Relaxed structures from a DFT study of these cases:
- C on Ga's site with added H near the interface of Si3N4 on the polar faces of GaN
- C on Ga's site near the interface of Si3N4 on the polar faces of GaN

They can include metastable forms and reference structures, such as a clean host or a free molecule. Learned potentials proposed many of the starting structures, and made any amorphous part.

A periodic cell (CGa74H21N146Si50, charge -1), relaxed in r2SCAN:
292
Lattice="11.4786 0 0 -0.4415 11.4701 0 -0.2932 -0.2245 23.9293" pbc="T T T"
H 7.185 10.305 0.007
N 10.16 1.234 0.428
N 0.035 6.624 0.533
N 9.183 4.403 0.68
N 10.536 9.634 0.749
N 1.689 0.437 0.814
N 6.989 1.966 0.789
N 3.838 2.713 0.838
N 0.763 3.565 0.83
N 6.13 4.977 0.764
N 2.172 8.853 0.804
N 4.301 11.091 0.778
N 3.06 5.771 0.855
N 8.293 7.35 0.907
N 5.257 8.074 0.882
N 7.403 10.403 0.988
Ga 8.734 2.499 1.248
Ga 0.403 1.676 1.349
Ga 10.128 7.834 1.313
Ga 0.845 10.183 1.347
Ga 9.221 10.972 1.277
Ga 6.525 0.277 1.449
Ga 5.69 3.17 1.413
Ga 10.949 4.87 1.414
Ga 4.751 6.259 1.416
Ga 1.787 7.028 1.351
Ga 3.37 0.9 1.453
Ga 2.583 4.084 1.466
Ga 7.844 5.556 1.456
Ga 6.992 8.614 1.542
Ga 3.915 9.338 1.486
N 9.211 10.945 3.249
N 0.357 1.742 3.321
N 8.793 2.506 3.261
N 10.965 4.827 3.33
N 1.696 7.09 3.33
N 10.101 7.837 3.267
N 0.823 10.125 3.314
N 6.53 0.2 3.396
N 3.474 0.947 3.4
N 5.651 3.261 3.372
N 2.569 4.003 3.408
N 7.873 5.545 3.373
N 4.814 6.318 3.384
N 6.996 8.614 3.444
N 3.909 9.367 3.403
Ga 10.529 9.649 3.896
Ga 1.678 0.446 3.976
Ga 10.091 1.233 3.973
Ga 7.013 1.996 3.964
Ga 3.898 2.732 4.035
Ga 0.8 3.508 3.999
Ga 9.21 4.265 3.983
Ga 6.102 5.031 4.026
Ga 3.021 5.81 3.984
Ga -0.051 6.603 3.99
Ga 8.347 7.336 3.995
Ga 2.116 8.865 4.005
Ga 7.458 10.428 3.99
Ga 5.226 8.088 4.059
Ga 4.344 11.158 4.06
N 10.524 9.649 5.818
N 1.681 0.453 5.945
N 10.097 1.217 5.932
N 7.01 1.986 5.932
N 9.214 4.272 5.934
N 3.019 5.811 5.946
N -0.064 6.588 5.93
N 8.334 7.348 5.93
N 7.462 10.412 5.938
N 3.9 2.738 5.985
N 0.805 3.516 5.954
N 6.117 5.036 5.968
N 5.217 8.106 5.993
N 2.118 8.883 5.95
N 4.349 11.161 6.004
Ga 10.106 7.912 6.53
Ga 6.577 0.2 6.604
Ga 3.434 0.953 6.627
Ga 0.378 1.73 6.616
Ga 8.775 2.478 6.585
Ga 5.676 3.242 6.597
Ga 2.575 4.029 6.6
Ga 10.978 4.809 6.587
Ga 7.894 5.565 6.565
Ga 4.782 6.307 6.602
Ga 1.704 7.098 6.587
Ga 7.003 8.631 6.571
Ga 3.87 9.377 6.618
Ga 0.754 10.14 6.592
Ga 9.248 10.881 6.576
N 8.802 2.44 8.537
N 5.678 3.235 8.548
N 10.988 4.87 8.538
N 7.925 5.611 8.503
N 4.786 6.303 8.546
N 1.707 7.11 8.528
N 10.167 8.185 8.473
N 6.986 8.635 8.514
N 6.613 0.164 8.566
N 3.402 0.921 8.583
N 0.392 1.742 8.586
N 2.578 4.031 8.554
N 3.812 9.37 8.56
N 0.468 10.049 8.581
N 9.45 10.668 8.552
C 10.512 9.601 9.021
Ga 9.223 4.292 9.121
Ga -0.081 6.726 9.139
Ga 8.397 7.444 9.123
Ga 5.21 8.106 9.143
Ga 10.141 1.116 9.199
Ga 7.017 1.968 9.189
Ga 3.882 2.739 9.211
Ga 0.824 3.548 9.235
Ga 6.148 5.043 9.151
Ga 3.003 5.822 9.202
Ga 2.007 8.891 9.247
Ga 7.558 10.358 9.207
Ga 4.334 11.136 9.177
Ga 1.613 0.377 9.296
N 9.207 4.36 11.04
N 8.401 7.438 11.032
N 10.075 1.259 11.121
N 6.161 5.022 11.095
N 3.002 5.842 11.146
N -0.078 6.723 11.053
N 5.257 8.079 11.077
N 4.306 11.115 11.11
N 7.005 1.98 11.152
N 3.908 2.792 11.162
N 0.826 3.574 11.22
N 2.122 8.895 11.198
N 7.484 10.421 11.165
N 1.739 0.462 11.262
Ga 10.961 4.936 11.628
Ga 6.512 0.165 11.713
Ga 8.793 2.577 11.687
Ga 7.905 5.67 11.694
Ga 4.805 6.277 11.698
Ga 7.026 8.616 11.709
Ga 3.926 9.305 11.745
Ga 3.511 0.992 11.833
Ga 0.36 1.74 11.834
Ga 5.687 3.249 11.759
Ga 1.663 7.105 11.822
Ga 10.137 8.081 11.771
Ga 2.6 4.084 11.913
Ga 9.185 11.03 11.948
N 10.59 9.877 12.016
Ga 0.921 10.171 12.128
H 3.823 1.153 13.432
H 0.229 1.581 13.375
N 6.108 -0.004 13.545
N 8.948 2.938 13.548
N 10.813 5.172 13.572
N 8.059 5.741 13.622
N 5.007 6.101 13.596
N 6.995 8.259 13.593
N 9.984 7.717 13.668
N 4.078 8.669 13.747
N 5.576 3.148 13.845
N 2.947 4.271 13.797
N 1.406 7.144 13.752
N 8.995 0.037 13.99
H -0.005 4.486 13.96
N 1.681 9.844 14.035
H 6.546 3.393 14.079
Si 9.156 4.56 14.062
H 4.276 9.61 14.123
Si 8.402 7.377 14.157
Si 5.504 7.604 14.19
Si 4.557 4.647 14.344
Si -0.212 6.807 14.276
H 0.451 2.648 14.462
Si 2.408 8.336 14.503
H 9.31 10.98 14.474
Si 5.564 1.329 14.551
Si 6.946 11.198 14.643
Si 8.812 1.722 14.732
N 0.558 3.383 15.168
N 7.214 1.399 15.294
Si 2.178 3.896 15.267
Si 0.912 10.588 15.281
N 1.51 0.802 15.519
N 9.214 4.329 15.736
N 10.681 10.626 15.696
N 3.373 2.725 15.844
N 4.643 0.441 15.905
N 10.084 1.835 15.93
N 5.696 7.639 15.907
N 8.461 7.831 15.871
N 6.582 10.168 15.933
N -0.374 6.767 16.033
N 4.713 4.821 16.081
Si 10.616 3.454 16.175
N 2.812 8.019 16.195
Si -0.115 0.792 16.283
Si 3.016 1.165 16.281
H 9.046 5.119 16.342
N 1.96 5.239 16.407
Si 7.04 8.579 16.44
Si 9.811 7.57 16.896
Si 4.385 7.915 16.911
N 1.299 10.03 16.934
Si 5.263 10.854 16.917
H 6.411 2.035 17.048
Si 4.544 3.328 16.975
Si 3.458 5.383 17.201
Si 0.508 5.737 17.163
Si -0.358 10.189 17.314
N 4.256 9.563 17.546
N 11.072 4.197 17.622
Si 2.519 9.152 17.615
N 5.699 2.346 17.718
H 6.815 6.036 17.84
N 2.596 1.343 17.933
N 10.308 8.901 17.948
N -0.148 0.309 18.015
N 9.403 6.425 18.097
N 4.083 6.679 18.11
N 6.859 0.11 18.176
N 3.507 3.99 18.198
N 7.087 8.757 18.156
H 2.035 0.608 18.335
H 8.752 2.126 18.633
N 0.614 6.73 18.603
Si 7.931 5.982 18.796
Si 2.675 2.723 18.934
Si 7.374 10.348 18.881
Si 5.922 1.264 19.147
N 9.635 2.194 19.134
Si 10.062 3.874 19.055
N 8.355 4.416 19.339
Si 10.36 0.674 19.423
Si 10.571 6.5 19.377
N 2.119 8.832 19.352
N 8.98 10.658 19.512
Si 10.114 9.283 19.647
Si 6.505 8.116 19.72
Si 4.284 6.264 19.83
N 4.98 -0.071 19.954
N 1.296 3.017 19.96
Si 1.613 7.254 19.952
N 3.805 2.297 20.131
N 10.927 4.964 20.083
N 5.434 4.891 20.174
N 7.502 6.852 20.25
N 2.574 5.846 20.28
N 9.907 7.759 20.326
N 4.899 7.912 20.282
N 6.64 9.745 20.32
N 6.399 2.463 20.37
Si 7.116 4.027 20.437
N 2.145 0.308 20.513
Si 1.126 4.641 20.611
N -0.024 9.878 20.604
Si 1.722 10.052 20.588
Si 3.778 0.735 20.796
Si 4.897 3.358 20.758
Si 4.784 9.729 20.805
N 10.991 0.928 21.137
Si 1.133 1.589 21.052
H -0.383 10.694 21.115
Si 8.697 7.364 21.47
H 0.173 8.224 21.527
N 0.712 7.359 21.57
N 3.142 9.868 21.683
Si 7.265 10.089 21.915
N 8.365 0.282 22.141
N 7.365 4.292 22.175
N 0.779 4.822 22.32
N 8.209 8.741 22.318
N 4.519 3.63 22.416
N 9.548 6.019 22.362
N 5.534 10.144 22.406
H 7.565 0.818 22.499
N 4.08 0.934 22.473
Si 9.805 1.257 22.494
N 1.678 2.296 22.533
N 10.123 3.032 22.514
H 5.501 6.113 22.564
Si -0.16 6.228 22.646
Si 8.971 4.39 22.835
Si 5.788 4.715 22.945
Si 3.429 2.4 23.047
Si 0.383 3.347 23.039
Si 4.053 10.823 22.96
H 1.951 8.619 23.712
H 10.167 9.391 23.657
H 7.934 7.272 23.826
H 4.996 7.898 23.792

A periodic cell (CGa74H22N146Si50, charge +3, net moment 1 μB), relaxed in HSE06:
293
Lattice="11.4786 0 0 -0.4415 11.4701 0 -0.2932 -0.2245 23.9293" pbc="T T T"
H 7.173 10.315 0.011
N 10.153 1.239 0.434
N 0.02 6.626 0.534
N 9.182 4.402 0.68
N 6.986 1.972 0.823
N 3.835 2.718 0.827
N 0.753 3.565 0.829
N 6.126 4.983 0.752
N 2.167 8.863 0.807
N 10.527 9.637 0.764
N 4.301 11.092 0.772
N 1.683 0.446 0.86
N 8.282 7.354 0.909
N 5.254 8.086 0.878
N 3.039 5.777 1.041
N 7.396 10.408 0.992
Ga 8.735 2.499 1.232
Ga 0.38 1.675 1.341
Ga 10.105 7.839 1.303
Ga 0.829 10.194 1.345
Ga 9.208 10.98 1.265
Ga 6.519 0.278 1.441
Ga 3.381 0.895 1.436
Ga 5.687 3.175 1.4
Ga 10.937 4.87 1.405
Ga 7.851 5.555 1.442
Ga 4.845 6.284 1.418
Ga 1.691 7.099 1.379
Ga 2.539 3.974 1.486
Ga 6.997 8.627 1.541
Ga 3.913 9.353 1.478
N 0.348 1.747 3.332
N 8.791 2.508 3.266
N 10.96 4.832 3.333
N 1.691 7.083 3.338
N 10.093 7.835 3.279
N 0.815 10.12 3.331
N 9.202 10.944 3.262
N 6.524 0.197 3.401
N 3.472 0.951 3.398
N 5.644 3.264 3.367
N 2.563 4.007 3.405
N 7.864 5.549 3.371
N 4.796 6.314 3.365
N 3.901 9.366 3.402
N 6.989 8.611 3.454
Ga 1.677 0.456 3.943
Ga 7.008 1.997 3.944
Ga 10.515 9.647 3.867
Ga 10.081 1.239 3.96
Ga 3.904 2.727 4.029
Ga 0.783 3.512 3.994
Ga 9.2 4.264 3.973
Ga 6.1 5.022 4.015
Ga 3.018 5.802 3.996
Ga -0.07 6.597 3.989
Ga 8.336 7.332 3.987
Ga 5.216 8.092 4.046
Ga 2.12 8.87 3.994
Ga 7.444 10.43 3.976
Ga 4.34 11.162 4.051
N 10.516 9.643 5.825
N 10.093 1.213 5.95
N 7.006 1.985 5.925
N 0.802 3.521 5.949
N 9.211 4.271 5.932
N 3.015 5.809 5.943
N 1.677 0.452 5.95
N 3.893 2.738 5.979
N 6.111 5.038 5.958
N -0.073 6.596 5.953
N 8.336 7.35 5.952
N 5.208 8.099 5.983
N 2.113 8.878 5.958
N 7.457 10.409 5.952
N 4.345 11.157 6.001
Ga 10.095 7.898 6.475
Ga 0.77 10.145 6.48
Ga 9.227 10.893 6.485
Ga 6.565 0.21 6.595
Ga 3.443 0.956 6.615
Ga 0.378 1.742 6.601
Ga 8.758 2.484 6.577
Ga 5.672 3.24 6.586
Ga 2.574 4.022 6.598
Ga 10.969 4.797 6.582
Ga 7.883 5.55 6.556
Ga 4.781 6.3 6.599
Ga 1.711 7.085 6.583
Ga 6.983 8.626 6.559
Ga 3.879 9.378 6.609
N 8.799 2.435 8.532
N 5.678 3.226 8.537
N 2.579 4.023 8.549
N 10.982 4.873 8.532
N 7.923 5.607 8.494
N 4.787 6.292 8.54
N 1.718 7.095 8.519
N 10.188 8.283 8.528
N 6.965 8.631 8.504
N 3.804 9.366 8.55
N 6.614 0.159 8.561
N 3.4 0.912 8.571
N 0.391 1.755 8.571
C 10.527 9.647 8.635
N 0.396 10.034 8.589
N 9.511 10.619 8.573
Ga 9.219 4.293 9.124
Ga -0.033 6.681 9.14
Ga 8.32 7.422 9.118
Ga 5.188 8.087 9.147
Ga 10.153 1.177 9.202
Ga 7.009 1.966 9.193
Ga 3.889 2.737 9.213
Ga 0.834 3.556 9.239
Ga 6.137 5.025 9.156
Ga 3.02 5.796 9.209
Ga 2.05 8.841 9.247
Ga 7.491 10.336 9.22
Ga 4.327 11.129 9.183
Ga 1.627 0.44 9.282
N 9.208 4.346 11.036
N -0.072 6.685 11.04
N 8.379 7.41 11.012
N 10.068 1.226 11.114
N 7 1.969 11.146
N 6.15 4.997 11.094
N 2.998 5.825 11.144
N 5.251 8.06 11.071
N 4.296 11.095 11.107
N 1.708 0.419 11.22
N 3.899 2.767 11.155
N 0.829 3.547 11.216
N 2.117 8.872 11.18
N 7.472 10.406 11.166
Ga 10.963 4.886 11.647
Ga 6.484 0.171 11.728
Ga 8.779 2.572 11.689
Ga 7.881 5.628 11.709
Ga 4.801 6.257 11.715
Ga 7.006 8.594 11.723
Ga 3.492 0.973 11.839
Ga 0.36 1.724 11.838
Ga 5.671 3.225 11.778
Ga 1.674 7.076 11.838
Ga 10.09 7.892 11.777
Ga 3.935 9.288 11.759
Ga 2.61 4.064 11.933
Ga 9.095 11.08 12.006
N 10.554 9.807 12.108
Ga 1.008 10.166 12.133
H 10.471 9.559 13.106
H 3.643 1.079 13.416
H 0.24 1.512 13.373
N 8.965 2.934 13.536
N 6.121 0.047 13.56
N 10.821 5.17 13.575
N 8.08 5.736 13.616
N 5.019 6.09 13.599
N 6.994 8.245 13.589
N 1.395 7.151 13.745
N 9.983 7.721 13.668
N 4.071 8.67 13.736
N 2.951 4.279 13.801
N 5.579 3.133 13.862
N 9.019 0.026 13.979
H -0.003 4.489 13.991
N 1.643 9.836 14.007
H 6.547 3.394 14.081
Si 9.171 4.553 14.069
H 4.273 9.6 14.131
Si 8.387 7.364 14.18
Si 5.499 7.595 14.2
Si -0.205 6.791 14.297
Si 4.555 4.643 14.367
H 0.477 2.638 14.493
Si 2.406 8.332 14.509
H 9.319 11.009 14.534
Si 5.625 1.362 14.618
Si 8.842 1.743 14.745
Si 6.956 11.207 14.656
N 0.569 3.397 15.167
N 7.265 1.4 15.32
Si 2.189 3.91 15.283
Si 0.936 10.605 15.289
N 1.537 0.812 15.521
N 9.223 4.311 15.733
N 10.699 10.639 15.671
N 3.392 2.745 15.846
N 4.672 0.471 15.91
N 10.119 1.837 15.918
N 5.698 7.647 15.905
N 8.464 7.828 15.871
N 6.594 10.172 15.931
N -0.38 6.761 16.032
N 4.713 4.834 16.093
Si 10.634 3.459 16.188
N 2.818 8.031 16.184
Si -0.085 0.799 16.291
Si 3.038 1.187 16.29
H 9.02 5.081 16.355
N 1.96 5.251 16.411
Si 7.042 8.583 16.447
Si 9.81 7.562 16.909
Si 4.39 7.925 16.913
N 1.3 10.024 16.915
Si 5.278 10.864 16.931
Si 4.549 3.344 16.996
H 6.43 2.055 17.084
Si 3.455 5.395 17.211
Si 0.506 5.737 17.175
Si -0.358 10.185 17.301
N 4.254 9.575 17.53
N 11.078 4.208 17.631
Si 2.525 9.159 17.614
N 5.698 2.354 17.733
N 2.6 1.361 17.931
H 6.819 6.039 17.854
N 10.307 8.9 17.937
N -0.14 0.302 18.003
N 9.411 6.417 18.104
N 4.077 6.696 18.111
N 6.854 0.115 18.179
N 3.512 4.006 18.212
N 7.087 8.764 18.157
H 2.05 0.62 18.337
N 0.616 6.738 18.602
H 8.757 2.142 18.668
Si 7.939 5.984 18.809
Si 2.683 2.732 18.943
Si 7.376 10.355 18.882
N 9.659 2.202 19.129
Si 10.076 3.883 19.07
Si 5.915 1.27 19.159
N 2.125 8.84 19.343
Si 10.37 0.675 19.415
N 8.37 4.422 19.358
Si 10.578 6.506 19.386
N 8.986 10.663 19.501
Si 10.118 9.29 19.638
Si 6.509 8.12 19.72
Si 4.289 6.277 19.829
Si 1.618 7.263 19.942
N 4.989 -0.074 19.96
N 1.312 3.031 19.973
N 3.816 2.292 20.133
N 10.948 4.975 20.101
N 5.439 4.903 20.198
N 2.579 5.86 20.287
N 7.505 6.857 20.257
N 9.909 7.768 20.327
N 4.904 7.921 20.279
N 6.648 9.748 20.321
N 6.4 2.474 20.378
Si 7.117 4.036 20.437
N 2.149 0.314 20.506
Si 1.151 4.66 20.613
N -0.017 9.883 20.589
Si 1.726 10.059 20.576
Si 3.781 0.728 20.795
Si 4.9 3.362 20.757
Si 4.793 9.732 20.8
Si 1.14 1.596 21.045
N 10.999 0.933 21.136
H -0.376 10.694 21.105
Si 8.696 7.375 21.467
H 0.164 8.227 21.506
N 0.708 7.365 21.563
N 3.148 9.88 21.675
Si 7.275 10.086 21.913
N 8.377 0.277 22.144
N 7.367 4.297 22.18
N 0.81 4.837 22.345
N 8.209 8.737 22.338
H 7.564 0.833 22.425
N 4.507 3.642 22.421
N 9.549 6.023 22.368
N 5.542 10.139 22.409
N 4.082 0.935 22.476
Si 9.812 1.257 22.475
N 1.675 2.296 22.54
N 10.13 3.036 22.522
H 5.487 6.126 22.573
Si -0.17 6.232 22.616
Si 8.974 4.396 22.827
Si 5.794 4.721 22.913
Si 4.06 10.823 22.941
Si 3.425 2.397 23.024
Si 0.378 3.347 23.025
H 1.932 8.633 23.715
H 10.153 9.391 23.673
H 7.93 7.295 23.829
H 5.014 7.927 23.79

A periodic cell (CGa74H22N146Si50, charge +3, net moment 1 μB), relaxed in HSE06:
293
Lattice="11.4786 0 0 -0.4415 11.4701 0 -0.2932 -0.2245 23.9293" pbc="T T T"
H 7.171 10.308 0.022
N 10.154 1.238 0.438
N 0.025 6.622 0.537
N 9.18 4.403 0.681
N 6.984 1.969 0.835
N 3.833 2.712 0.837
N 0.759 3.562 0.829
N 6.123 4.981 0.758
N 2.158 8.856 0.833
N 10.523 9.631 0.792
N 4.296 11.089 0.779
N 1.679 0.429 0.898
N 3.052 5.77 0.903
N 8.287 7.35 0.922
N 5.251 8.078 0.894
N 7.393 10.403 1.005
Ga 8.732 2.506 1.217
Ga 0.393 1.688 1.332
Ga 1.776 7.024 1.336
Ga 10.119 7.815 1.293
Ga 9.202 10.984 1.252
Ga 6.508 0.276 1.435
Ga 3.381 0.904 1.438
Ga 5.677 3.18 1.393
Ga 10.946 4.865 1.391
Ga 7.834 5.549 1.436
Ga 4.754 6.258 1.399
Ga 0.834 10.174 1.363
Ga 2.575 4.072 1.452
Ga 6.983 8.612 1.536
Ga 3.91 9.341 1.48
N 0.349 1.744 3.333
N 8.785 2.51 3.264
N 10.962 4.82 3.327
N 1.692 7.086 3.346
N 10.088 7.821 3.299
N 9.19 10.948 3.282
N 6.514 0.197 3.405
N 3.466 0.942 3.41
N 5.642 3.258 3.371
N 2.566 3.993 3.408
N 7.865 5.539 3.372
N 4.816 6.316 3.385
N 3.896 9.364 3.414
N 0.787 10.11 3.386
N 6.989 8.61 3.459
Ga 10.479 9.632 3.801
Ga 1.673 0.457 3.937
Ga 10.084 1.26 3.931
Ga 7.002 1.999 3.932
Ga 3.029 5.795 3.949
Ga 3.896 2.728 4.019
Ga 0.804 3.509 3.978
Ga 9.205 4.266 3.959
Ga 6.092 5.021 4.006
Ga -0.04 6.577 3.955
Ga 8.319 7.317 3.966
Ga 5.212 8.078 4.043
Ga 2.119 8.848 3.991
Ga 7.423 10.426 3.955
Ga 4.331 11.155 4.049
N 10.106 1.276 5.935
N 7.011 1.98 5.927
N 0.821 3.502 5.949
N 9.219 4.282 5.93
N 3.032 5.798 5.934
N -0.024 6.535 5.937
N 8.327 7.337 5.947
N 10.53 9.632 5.887
N 7.442 10.412 5.948
N 1.679 0.449 5.962
N 3.9 2.727 5.984
N 6.114 5.024 5.961
N 5.222 8.097 5.992
N 2.125 8.863 5.971
N 4.338 11.151 6.007
Ga 10.098 7.687 6.454
Ga 0.844 10.151 6.504
Ga 9.11 11.065 6.478
Ga 6.538 0.219 6.6
Ga 3.448 0.959 6.622
Ga 0.4 1.745 6.618
Ga 8.744 2.521 6.582
Ga 5.669 3.234 6.587
Ga 2.59 4.02 6.591
Ga 10.989 4.748 6.583
Ga 7.868 5.529 6.556
Ga 4.787 6.291 6.59
Ga 1.746 7.065 6.582
Ga 6.984 8.623 6.567
Ga 3.894 9.369 6.615
H 10.103 9.527 6.814
N 8.803 2.429 8.537
N 5.681 3.217 8.541
N 10.989 4.856 8.532
N 7.928 5.597 8.493
N 4.795 6.283 8.538
N 1.73 7.085 8.521
N 10.194 8.27 8.506
N 6.971 8.63 8.507
N 6.615 0.154 8.565
N 3.399 0.903 8.582
N 0.394 1.744 8.586
N 2.584 4.012 8.551
N 3.81 9.359 8.556
C 10.54 9.64 8.64
N 0.402 10.024 8.603
N 9.513 10.617 8.551
Ga 9.225 4.288 9.133
Ga -0.012 6.654 9.145
Ga 8.313 7.41 9.119
Ga 5.19 8.077 9.149
Ga 10.157 1.179 9.228
Ga 7.011 1.962 9.202
Ga 3.892 2.728 9.22
Ga 6.139 5.015 9.162
Ga 3.033 5.783 9.21
Ga 7.485 10.332 9.234
Ga 4.326 11.121 9.194
Ga 1.633 0.434 9.308
Ga 0.846 3.545 9.252
Ga 2.065 8.824 9.263
N 9.214 4.338 11.042
N -0.063 6.666 11.037
N 8.375 7.4 11.006
N 10.067 1.203 11.137
N 6.156 4.988 11.101
N 3.007 5.813 11.145
N 5.252 8.052 11.071
N 4.298 11.087 11.115
N 1.699 0.394 11.242
N 7.005 1.964 11.153
N 3.9 2.753 11.162
N 0.832 3.533 11.228
N 2.122 8.861 11.19
N 7.472 10.401 11.173
Ga 6.485 0.167 11.737
Ga 8.782 2.564 11.703
Ga 10.969 4.876 11.658
Ga 7.886 5.625 11.712
Ga 4.808 6.25 11.72
Ga 10.096 7.89 11.743
Ga 7.004 8.589 11.718
Ga 5.672 3.216 11.787
Ga 1.684 7.063 11.839
Ga 3.939 9.281 11.768
Ga 3.488 0.958 11.855
Ga 0.361 1.71 11.856
Ga 2.616 4.054 11.94
N 10.558 9.775 11.883
Ga 9.095 11.049 12.05
Ga 0.991 10.129 12.171
H 3.629 1.069 13.427
H 0.234 1.498 13.389
N 8.97 2.953 13.543
N 6.128 0.052 13.567
N 10.823 5.206 13.578
N 8.113 5.78 13.613
N 5.035 6.094 13.602
N 10.002 7.8 13.629
N 6.993 8.268 13.585
N 1.408 7.158 13.741
N 4.076 8.676 13.739
N 2.958 4.29 13.801
N 5.584 3.134 13.868
N 9.035 0.02 13.987
H 0.006 4.537 14.01
N 1.637 9.836 14.016
H 6.553 3.393 14.085
Si 9.18 4.577 14.076
H 4.281 9.605 14.136
Si 8.401 7.416 14.167
Si 5.506 7.601 14.205
Si -0.197 6.836 14.286
Si 4.561 4.649 14.373
H 0.476 2.651 14.483
Si 2.413 8.337 14.515
H 9.336 10.999 14.548
Si 5.636 1.365 14.63
Si 8.853 1.752 14.75
Si 6.965 11.209 14.661
N 0.568 3.416 15.15
N 7.278 1.404 15.32
Si 2.191 3.919 15.282
Si 0.924 10.609 15.295
N 1.536 0.817 15.521
N 9.225 4.324 15.735
N 10.694 10.651 15.685
N 3.389 2.751 15.843
N 4.676 0.479 15.911
N 10.128 1.849 15.918
N 5.705 7.655 15.907
N 8.475 7.862 15.858
N 6.595 10.181 15.935
N -0.383 6.788 16.018
N 4.712 4.84 16.096
Si 10.638 3.471 16.182
N 2.822 8.038 16.185
Si -0.081 0.808 16.302
Si 3.039 1.193 16.289
H 9.031 5.093 16.363
N 1.958 5.264 16.404
Si 7.046 8.594 16.452
Si 9.811 7.584 16.909
Si 4.394 7.93 16.917
N 1.3 10.027 16.917
Si 5.279 10.872 16.938
Si 4.545 3.349 16.998
H 6.435 2.07 17.095
Si 3.451 5.402 17.214
Si 0.503 5.753 17.168
Si -0.356 10.197 17.313
N 4.255 9.581 17.529
N 11.081 4.221 17.621
Si 2.525 9.165 17.62
N 5.694 2.361 17.735
N 2.601 1.365 17.928
H 6.815 6.052 17.85
N 10.305 8.913 17.942
N -0.133 0.315 18.012
N 9.406 6.429 18.092
N 4.077 6.702 18.111
N 6.849 0.122 18.184
N 3.503 4.009 18.208
N 7.089 8.771 18.159
H 2.062 0.619 18.341
N 0.61 6.753 18.592
H 8.735 2.152 18.709
Si 7.936 5.993 18.805
Si 2.685 2.733 18.945
Si 7.374 10.364 18.888
N 9.66 2.212 19.122
Si 10.07 3.893 19.06
Si 5.904 1.277 19.166
N 8.365 4.429 19.348
N 2.123 8.845 19.344
Si 10.368 0.686 19.42
Si 10.574 6.515 19.379
N 8.984 10.674 19.501
Si 10.113 9.298 19.645
Si 6.507 8.123 19.723
Si 4.284 6.277 19.833
Si 1.612 7.266 19.942
N 4.987 -0.075 19.964
N 1.315 3.031 19.974
N 3.832 2.286 20.119
N 10.942 4.982 20.084
N 5.434 4.902 20.191
N 2.571 5.861 20.274
N 7.503 6.86 20.255
N 9.901 7.774 20.323
N 4.902 7.925 20.278
N 6.648 9.75 20.325
N 6.409 2.477 20.378
Si 7.114 4.046 20.438
N 2.147 0.317 20.504
Si 1.141 4.66 20.61
N -0.02 9.888 20.593
Si 1.724 10.062 20.581
Si 3.78 0.727 20.8
Si 4.905 3.359 20.762
Si 4.79 9.732 20.806
Si 1.14 1.598 21.048
N 10.997 0.936 21.137
H -0.376 10.702 21.105
Si 8.694 7.375 21.47
H 0.155 8.223 21.501
N 0.701 7.364 21.554
N 3.145 9.882 21.678
Si 7.271 10.087 21.919
N 8.375 0.278 22.147
N 7.362 4.305 22.179
N 0.784 4.828 22.324
N 8.209 8.74 22.342
H 7.559 0.84 22.407
N 4.515 3.631 22.419
N 9.546 6.027 22.367
N 5.539 10.142 22.414
N 4.075 0.935 22.48
Si 9.808 1.262 22.474
N 1.674 2.291 22.544
N 10.12 3.033 22.523
H 5.483 6.127 22.572
Si -0.167 6.228 22.621
Si 8.969 4.398 22.825
Si 5.782 4.725 22.925
Si 4.055 10.824 22.947
Si 3.425 2.403 23.036
Si 0.38 3.349 23.028
H 1.925 8.639 23.741
H 10.162 9.387 23.7
H 7.935 7.288 23.84
H 4.995 7.91 23.805
